First-principles data

Task: estimate the r2SCAN result for trigonal BaNbVO₆ (space group No. 143) (300 K).
Answer: lattice component of thermal conductivity (κl) 2.7 W/(m·K), phonon thermal conductivity of the isotopically pure crystal 2.7 W/(m·K), phonon thermal conductivity κph in grains of size 100 nm 2.3 W/(m·K), thermal diffusivity due to phonons 1.3 mm²/s, constant-volume volumetric heat capacity ρc_v 2.11 MJ/(m³ K) and heat-capacity-weighted mean anharmonic linewidth relative to frequency (%) 4.2

Q: What does r2SCAN+rVV10 give for monoclinic BiScS₃ (space group No. 11) (600 K)?
A: The lattice component of thermal conductivity (κl) is 1.5 W/(m·K), the phonon thermal conductivity of the isotopically pure crystal is 1.5 W/(m·K), the phonon thermal conductivity κph in grains of size 100 nm is 1.2 W/(m·K), the thermal diffusivity due to phonons is 0.94 mm²/s, the constant-volume volumetric heat capacity ρc_v is 1.62 MJ/(m³ K) and the heat-capacity-weighted mean anharmonic linewidth relative to frequency (%) is 5.2.